DFT results

With MACE-MPA-0 (machine-learned potential), we obtain for trigonal Co2RuSi6 (P-3m1, No. 164) (+3% axial strain in the [0001] direction) a volume of 13.8 Å³/atom.

Calculations on zinc-blende SiGe (F-43m) (-2.25% biaxial strain in the (001) plane) with HSE06 yield a calculated smallest direct gap of 2.714 eV.

With rSCAN, we obtain for NbW2CN2 (P3m1) a density of states within about 0.2 eV of the Fermi level of 0.306 states/eV per atom.

Calculations on orthorhombic Mo2WNbSe8 (Pmm2, No. 25) (biaxial ε∥ = +0.8%, (010) plane) with PBE+D3(BJ) yield an energy relative to the unstrained cell of 1.615 meV/atom and a mean in-plane stress, positive in tension of 1.696 GPa.

Calculations on rhombohedral Sn2Ni2Cu3Ag (R3m, No. 160) (under 10 GPa pressure) with MS2 yield a volume of 13.2 Å³/atom.

Calculations on cubic NbTiCl6 (Fm-3m, No. 225) (under 2 GPa pressure) with GGA-PBE yield a density of states within about 0.2 eV of the Fermi level of 0.629 states/eV per atom.

With GGA-PBEsol, we obtain for monoclinic TaLaSn2O6 (C2/m, No. 12) a mean electron effective mass of 0.41 m_e.

Calculations on trigonal AlInN2 (P3m1, No. 156) with GGA-PBEsol yield a lattice constant a of 3.312 Å, a lattice constant c of 16.30 Å, a density of 5.461 g/cm³ and a mean distance to the nearest neighbour of 1.966 Å.